Computed values

- Al<sub>2</sub>Pt (space group Fm-3m), P trapped at a vacancy of Pt: PBEsol on rescaled r2SCAN geometries (remark: not checked against measurements; the lowest interstitial has a host atom off its site, which may take a high barrier to reach; in the undisturbed crystal it would dissolve less, bind to vacancies much more strongly and perhaps move faster) log₁₀ c<sub>v</sub> for 50% P trapping at 100 °C (c<sub>v</sub> in vacancies per host atom) -30.9, log₁₀ c<sub>v</sub> for 50% P trapping at 400 °C (c<sub>v</sub> in vacancies per host atom) -17.0, log₁₀ c<sub>v</sub> for 50% P trapping at 800 °C (c<sub>v</sub> in vacancies per host atom) -10.6